Th2Be2C in R-3m
functional: r2SCAN meta-GGA
net spin moment: 0.00 Bohr magnetons per atom

Gd2Pd4PtHg in P4/mmm
functional: r2SCAN meta-GGA
net spin moment: 0.01 Bohr magnetons per atom

Na2MnCl6 in P42/mnm
functional: DFT (PBE)
net spin moment: 0.00 Bohr magnetons per atom

LiPr2OsO6 in P21/c
functional: r2SCAN meta-GGA
remark: 4f moments left out
net spin moment: 0.00 Bohr magnetons per atom

Li3Yb3BiSb2 in P-62m
functional: r2SCAN meta-GGA
net spin moment: 0.00 Bohr magnetons per atom

Rh2TaSbO8 in Cmm2
functional: r2SCAN meta-GGA
net spin moment: 0.00 Bohr magnetons per atom

L10 NiCu
functional: r2SCAN meta-GGA
net spin moment: 0.18 Bohr magnetons per atom

K4BeSb2 in R-3m
functional: r2SCAN+rVV10
net spin moment: 0.00 Bohr magnetons per atom

wurtzite-derived zinc titanium nitride
functional: HSE06 hybrid DFT
net spin moment: 0.00 Bohr magnetons per atom

cuprous aluminum tetrabromide (CuAlBr4) in P-42c
functional: r2SCAN+rVV10
net spin moment: 0.00 Bohr magnetons per atom

Li7Fe2O9 in P1
functional: r2SCAN+U
net spin moment: 0.00 Bohr magnetons per atom

silver indium ditelluride (AgInTe2) in Pna21
functional: r2SCAN+rVV10
net spin moment: 0.00 Bohr magnetons per atom